Calculated properties

crystal & space group & system & method & remark & top optical phonon [cm-1] \\
\hline
Zr$_5$NiZn$_4$ & P4/mmm, No. 123 & - & MACE-MPA-0 (machine-learned potential) & without LO-TO splitting & 181 \\
elpasolite Cs$_2$NaYBr$_6$ & - & - & PBEsol & without LO-TO splitting & 202 \\
ZnY$_2$Cu$_2$ & P4/mbm, No. 127 & - & PET-OMat-S (machine-learned potential) & without LO-TO splitting & 212 \\
SbPOCl$_8$ & Pnma, No. 62 & at 1 gigapascals & rVV10 & without LO-TO splitting & 1086 \\
SnZnTe2 & P3m1 & - & PET-MAD-S 1.6+D3(BJ) (machine-learned potential) & without LO-TO splitting & 214 \\
lead bromide chloride & Cmmm, No. 65 & - & PET-MAD-S 1.6 (machine-learned potential) & without LO-TO splitting & 220 \\
Zr$_2$N$_2$O & I4/mmm, No. 139 & +3% biaxial strain in (100), no Poisson relaxation & PBEsol & without LO-TO splitting & 655 \\
BaZnCdGa2 & Imm2 & - & PET-OMAD-S (machine-learned potential) & without LO-TO splitting & 170 \\